(001)-stacked superlattice of perovskite-structured BaTiO3 and BaSnO3, 3 and 1 cation planes in turn, stress-free, space group Amm2, pseudocubic axes a ≤ b | r²SCAN+rVV10 (remark: not checked against measurements; the cell is polar, so this may be a frozen ferroelectric's response) | ionic polarization from formal charges 20.0 μC/cm²